## TiN(111) + 1 ML O (next-layer N sites) + 1/3 ML H (on O), reaction O-H* + Ru(C6H6)(chd) → O-Ru(chd)(C6H6·H)* (Ru(C6H6)(chd) = (benzene)(1,3-cyclohexadiene)ruthenium), 0.93 nm² cell, gas at 10 Pa
transition-state theory on r²SCAN+rVV10 results
remark: this method missed its lab check on sticking probabilities; with estimated vibrations
log10 of the prefactor of the reaction from the adsorbed state in s⁻¹ (250 °C): 13.3
log10 of the rate constant of the reaction from the adsorbed state in s⁻¹ (250 °C): -5.7

## bare W(110), reaction HfCl4 → HfCl3* + Cl* at a full inhibitor layer of butanethiol (bound by BuSH → C4H9S* + ½ H2; 6.1 per nm²), less one molecule per cell,, 1.48 nm² cell, gas at 10 Pa
transition-state theory on optB88-vdW//r²SCAN+rVV10 results
remark: not checked against measurements; from a constrained structure, not a true saddle; the inhibitors move aside, over an unknown barrier; the reference layer relaxed to a lower form; the top may be a constrained point on the way into the layer; the top of the way in, as none of the reaction's own was located; with estimated vibrations
log10 of the rate constant of the reaction from the adsorbed state in s⁻¹ (250 °C): 1.9

## amorphous HfO$_{2}$ surface bearing 6.7 OH groups per nm², reaction O-H* + Hf(NMe2)4 → O-Hf(NMe2)3* + HNMe2 (Hf(NMe2)4 = tetrakis(dimethylamido)hafnium) at a full inhibitor layer of pyrrole (bound by pyrrole + OH* → C4H4N* + H2O; 3.3 per nm²), less one molecule per cell,, 1.19 nm² cell, gas at 10 Pa
transition-state theory on r²SCAN+rVV10 results
remark: not checked against measurements; one patch of a glass that a learned potential made; the top may be a constrained point on the way into the layer; with estimated vibrations
Arrhenius activation energy of the reaction from the adsorbed state (250 °C): 0.20 eV
log10 of the prefactor of the reaction from the adsorbed state in s⁻¹ (250 °C): 8.9
log10 of the rate constant of the reaction from the adsorbed state in s⁻¹ (250 °C): 7.0
log10 of the reverse rate constant in s⁻¹ (250 °C): 1.5
log10 of the reaction probability per collision (250 °C): -1.6

## amorphous SiO$_{2}$ surface bearing 4.1 OH groups per nm², reaction [C7H5O2]* + HfCl4 → Cl* + [C7H5O2]HfCl3 at a full inhibitor layer of benzoic acid (bound by PhCOOH + OH* → C7H5O2* + H2O; 3.4 per nm²), less one molecule per cell,, 1.45 nm² cell, gas at 10 Pa
transition-state theory on r²SCAN+rVV10 results
remark: not checked against measurements; a higher saddle may lie on the way; from a constrained structure, not a true saddle; one patch of a glass that a learned potential made; the slab has a lower form; with estimated vibrations
log10 of the prefactor of the reaction from the adsorbed state in s⁻¹ (250 °C): 13.1

## pristine Ru(10$\bar{1}$0), HfCl4 adsorbed on a full inhibitor layer of aniline (bound by aniline → C6H6N* + ½ H2; 3.3 per nm²), less one molecule per cell,, 0.92 nm² cell
transition-state theory on r²SCAN+rVV10 results
remark: not checked against measurements; r2SCAN+rVV10's magnetism here may be an artefact; with estimated vibrations
Arrhenius activation energy of molecular desorption (250 °C): 1.66 eV
log10 of the prefactor of molecular desorption in s⁻¹ (250 °C): 17.9
log10 of the rate constant of molecular desorption in s⁻¹ (150 °C): -1.9
log10 of the rate constant of molecular desorption in s⁻¹ (250 °C): 1.9
log10 of the rate constant of molecular desorption in s⁻¹ (350 °C): 4.4

## a-Al$_{2}$O$_{3}$ (7.2 OH nm⁻²) holding the O-Ru(C$_{5}$H$_{5}$)* left by the reaction of bis(cyclopentadienyl)ruthenium with O-H*, which releases cyclopentadiene, reaction Ru(C5H5)* + H2 → RuH(C5H5)* + H* (with that H on an atom that held the fragment), 1.11 nm² cell
optB88-vdW//r²SCAN+rVV10 results
remark: not checked against measurements; a bond of the adsorbed molecule is much longer than in the gas; one patch of a glass that a learned potential made; the slab has a lower form
activation barrier (from the adsorbed state): 1.03 eV

## bare Rh(111), reaction [C6H5N]H* + Hf(NMe2)4 → [C6H5N]Hf(NMe2)3* + HNMe2 (Hf(NMe2)4 = tetrakis(dimethylamido)hafnium) at a full inhibitor layer of aniline (bound by aniline → C6H6N* + ½ H2; 3.0 per nm²), 0.99 nm² cell, gas at 10 Pa
transition-state theory on optB88-vdW//r²SCAN+rVV10 results
remark: not checked against measurements; its electronic state is in doubt; r2SCAN+rVV10's magnetism here may be an artefact; with estimated vibrations
log10 of the net rate per site in s⁻¹, ignoring competing reactions (150 °C): 1.7
log10 of the net rate per site in s⁻¹, ignoring competing reactions (250 °C): 0.2
log10 of the net rate per site in s⁻¹, ignoring competing reactions (350 °C): -0.9

## pristine Cu(111), reaction Ru(EtCp)(dmpd) → Ru(dmpd)* + EtCp* (Ru(EtCp)(dmpd) = (2,4-dimethylpentadienyl)(ethylcyclopentadienyl)ruthenium) at a full inhibitor layer of butanethiol (bound by BuSH → C4H9S* + ½ H2; 6.1 per nm²), less one molecule per cell,, 1.48 nm² cell, gas at 10 Pa
transition-state theory on optB88-vdW//r²SCAN+rVV10 results
remark: not checked against measurements; a surface atom is drawn up, over an unknown barrier; from a constrained structure, not a true saddle; its electronic state is in doubt; with estimated vibrations
log10 of the rate constant of the reaction from the adsorbed state in s⁻¹ (250 °C): -24.9

## amorphous WO$_{3}$, OH coverage 4.1 nm⁻² (native WOx model), reaction C6H11O* + H2O → C6H12O + OH* at a full inhibitor layer of 3-hexyne (bound by hexyne + H* → C6H11*; 2.7 per nm²), 1.46 nm² cell, gas at 10 Pa
transition-state theory on HSE06-D3(BJ)//r²SCAN+rVV10 results
remark: r2SCAN+rVV10 missed its lab check on layers' densities and losses; one patch of a glass that a learned potential made
Arrhenius activation energy of the reaction from the adsorbed state (250 °C): 1.51 eV
log10 of the rate constant of the reaction from the adsorbed state in s⁻¹ (250 °C): -3.5
log10 of the reverse rate constant in s⁻¹ (250 °C): 2.1
log10 of the reaction probability per collision (250 °C): -16.9

## Ge(100)-(2×1):H with one H per dimer atom, AsH3 adsorbed, 1.28 nm² cell, gas at 10 Pa
transition-state theory on r²SCAN+rVV10 results
remark: not checked against measurements
log10 of the equilibrium fractional coverage by the intact molecule, ignoring reactions (250 °C): -8.9

## bare cubic-phase TaN(100) with a distortion, MoCl5 adsorbed on a full inhibitor layer of 3-hexyne (bound by hexyne → C6H9* + ½ H2; 3.2 per nm²), less one molecule per cell,, 1.54 nm² cell
r²SCAN+rVV10 results
remark: not checked against measurements; its electronic state is in doubt; the ideal slab's distortion is peculiar to this cell
molecular adsorption energy (negative if bound): -6.54 eV